At the rev-vdW-DF2//r²SCAN+rVV10 level, the reaction O-Ru(C5H5)* + H2O → O-Ru(OH)* + CpH (co-reactant's ligand exchange; following O-H* + RuCp2 → O-Ru(C5H5)* + CpH; the grafted Ru is bonded to one O and one OH of the surface) on α-cristobalite SiO2(101) with 4.9 single Si-OH groups per nm² (A = 1.63 nm² per surface cell) (remark: r2SCAN+rVV10 missed its lab check on barriers; a lower path may exist; a spin crossing wasn't calculated) shows a transition-state energy relative to the adsorbed state of 1.20 eV, an E_TS relative to separated reactants of 0.29 eV, a reverse activation energy from an intermediate of 0.46 eV and an energetic span of the reaction path, desorption included (largest rise from any state to a later one) of 3.49 eV.
At the optB88-vdW//r²SCAN+rVV10 level, the reaction Ru(chd)(CO)3 → Ru(chd)(CO)2* + CO (Ru(chd)(CO)3 = tricarbonyl(1,3-cyclohexadiene)ruthenium) on β-Si3N4(0001) slab carrying 6.0 OH and 6.0 NH surface groups per nm² (A = 1.50 nm² per cell) (remark: r2SCAN+rVV10 missed its lab check on barriers; the slab has a lower form) shows a ΔE‡ (from the adsorbed state) of 1.46 eV and an E_TS relative to the separated reactants of 0.68 eV.
At the RPBE//r²SCAN+rVV10 level, the reaction AsH3(g) → AsH2* + H* (dissociative adsorption) at the two atoms of one dimer (bare Si and bare Si) on bare Si(001)-(2×1) surface, biaxial strain −1.5% (A = 2.29 nm² per surface cell) (remark: r2SCAN+rVV10 missed its lab check on barriers) shows a transition-state energy relative to the adsorbed state of 0.55 eV, an E_TS relative to separated reactants of 0.14 eV and a reverse barrier of 1.95 eV.
According to r²SCAN+rVV10, the etch step (*Si)SiCl3 + *Ge-Cl → *Si-*Ge + SiCl4(g), where the two that stay were already bonded before the step (SiCl4 leaving, with a neighbour's Cl; once the site has reacted with 2 HCl) on Si0.5Ge0.5(100)-(2×1), with one Cl on each dimer atom (surface area of 1.22 nm² per cell) (remark: this method missed its lab check on barriers; includes the strain of a crowded layer; one random arrangement of the alloy) has an activation barrier of 1.28 eV and a transition-state energy relative to the adsorbed products of 0.98 eV.